First-principles data

| compound | symmetry | system | theory | remark | result |
|---|---|---|---|---|---|
| MgZnO2(11-20) | P3m1 | 6.5 Å film | DFT-PBE | - | E_vac − E_CBM 3.28 eV |
| C15 Be2Cu | - | Ni_Cu, 1 in 8 | SevenNet-l3i5 (machine-learned potential) | - | energy of substitution -0.81 eV |
| RuFe2(100) | Fmmm | 4.3 Å film | PET-OMat-S (machine-learned potential) | - | surface energy γ 2.59 J m-2 |
| Ta3TiC4 | P4/mmm | Mg_Ti, 1 in 4 | DFT-PBEsol | - | energy of substitution 2.91 eV |
| hcp iridium | - | neutral Ir_i, 36-atom cell, from the pure elements | GFN1-xTB (tight binding) | - | formation energy 3.36 eV |
| Mg4SnSi3N8 | P-4 | - | DFT-r2SCAN | - | calculated widest band gap in the vicinity of the Fermi level 3.397 eV; calculated ε(lowest unoccupied) − ε(highest occupied) 3.397 eV |
| TiTa2NbAl12 | Pmmm | neutral Al_Ta, 32-atom cell | AM05 | doubtful: the average over energy may be far from the value at the Fermi level itself, and can even change the other way | near-Fermi-level density of states (DOS, window half-width ≈ 0.4 eV) 0.307 states/eV per atom |
| Ga3AlN4 | P3m1 | C_N (site 3 of 4), 1 in 16 | DFT-r2SCAN | doubtful: it includes the strain energy of another functional's geometry | energy of substitution 3.67 eV |
| Lu3ScAu4Sn4 | P-43m | - | r²SCAN+rVV10 | - | polycrystalline shear wave velocity 2.156 km s⁻¹; elastic Debye temperature θD 250.6 K |
| ScGaN2 | R-3m | neutral Ga vacancy, under +1% of biaxial strain in the (0001) plane ({111} on the underlying cubic axes), 28-atom cell, from the pure elements | SevenNet-l3i5 (machine-learned potential) | - | formation energy 3.31 eV |
| ScAgS2(11-20) | R3m | 3.7 Å film | DFT-PBE | - | E_vac − E_CBM 3.90 eV |
| W4S5Se3 | P3m1 | Ta_W (site 4 of 4), 1 in 12 | DFT-r2SCAN | doubtful | total magnetic moment per cell 0.002 μB; maximum local spin moment 0.001 μB |
| Mo2SeS3 | Cm | sheet, 1 layer | DFT-PBE | doubtful | ionization potential (IP) 5.52 eV |
| In3GaP3Sb | Pmm2 | Sn_In (next to 2 P and 2 Sb), 8.33% Sn | DFT-PBEsol | - | calculated ε(lowest unoccupied) − ε(highest occupied) 0.000 eV |
| Hf2VSe6 | C2/m | atomically thin sheet, 1 layer | PBE+D3(BJ) | - | near-Fermi-level density of states (DOS, window half-width ≈ 0.2 eV) 0.500 states/eV per atom; spin polarization P close to the Fermi level 81.82 %; maximum local spin moment 1.220 μB |
| stishovite (silica) | P42/mnm | Al_Si, 1 in 8 | DFT-PBE | - | energy of substitution 0.79 eV |